DFT results

orthorhombic Sc2PtSb (Amm2, orthorhombic) / r2SCAN / plasma energy: 3.21 eV / vF,rms: 4.76 ×10⁵ m/s / λ × ρ0: 24.1 ×10⁻¹⁶ Ω m² / min. plasma freq.: 2.13 eV / plasma frequency along the direction where it is highest: 4.36 eV / best-axis ρλ: 14.0 ×10⁻¹⁶ Ω m²
orthorhombic Sr2PtAu3 (Pmm2, orthorhombic) / r2SCAN / CIELAB lightness L*: 68 / CIELAB a*: 2 / b* value: 0.00 / chroma C*: 2
Ac3FeGa2O9 (P-3m1) / r2SCAN+U / me* in the ab plane: 4.0 mₑ / me* along c: 20 mₑ
tetragonal CrRh2Ir (P4/mmm, tetragonal) / r2SCAN / imaginary part of the interband dielectric function at 3 eV: 17 / imaginary part of the interband dielectric function at 5 eV: 6.4